monoclinic lanthanum niobate, at 12 GPa by DFT (PBEsol) -> maximum first-shell bond length around lanthanum 2.492 Å, dilatation ΔV/V -7.409 %